1. SiH2I2 adsorbed on Si-terminated C54-TiSi2(111) precovered with 3.9 (Cp) per nm², 1.82 nm² cell: optB88-vdW//rev-vdW-DF2 (remark: the same calculation in rev-vdW-DF2 missed its lab check on clean surfaces; an adsorbed state may be short-lived; it may split as it lands; the layer has a lower arrangement that the search missed) chemisorption or physisorption energy (negative if bound) -0.64 eV
2. (CH3)2NNH2 adsorbed on Mo(110) precovered with 2.3 (Cp) per nm², 1.75 nm² cell: RPBE//rev-vdW-DF2 (remark: the same calculation in rev-vdW-DF2 missed its lab check on clean surfaces) chemisorption or physisorption energy (negative if bound) 0.43 eV